{"compound": "InAl2B3N6", "space_group": "Cm, no. 8", "method": "HSE06 hybrid DFT", "calculated maximum bandgap in the neighbourhood of the Fermi energy [eV]": 2.828, "calculated energy separation between the highest filled and lowest empty states [eV]": 2.828}